Computed values

formula, space group, system, method, volume [Å³ per atom]
Bi₀.₇₅Sb₀.₂₅O₂, "C2/c, #15", configurationally random alloy, DFT (r2SCAN), 14.0